DFT results

Crystal  Space group  Theory  Result
La₂MgAs₂  No. 127  DFT-r2SCAN  V/N 26.1 Å^3/atom
Cs₂CeI₆  No. 225  DFT-r2SCAN  ΔH_f -1.60 eV atom⁻¹
Hg3SnF6  C2/m  DFT-HSE06  calculated band-gap energy 2.82 eV
GdMo₂SiC  No. 63  DFT-r2SCAN  bulk modulus B_0 176 GPa
TlAsTeO₆  No. 149  DFT-r2SCAN  ΔH_f -1.14 eV atom⁻¹
SrLu₂O₄ (strontium lutetium oxide)  No. 62  DFT-HSE06  calculated minimum direct band gap 5.32 eV; density ρ 8.50 g/cm^3; signed distance to the hull of all other phases (positive above) -13 meV per atom
Na₂Be₂AsP  No. 187  HSEsol  magnetization M 0.00 μB per atom
LiMnFe4O8  C2/m  r2SCAN+U  max. atomic moment 3.95 μB; saturation magnetisation μ_0M_s 0.32 T; E(lowest non-FM order) − E(FM) -234 meV per magnetic atom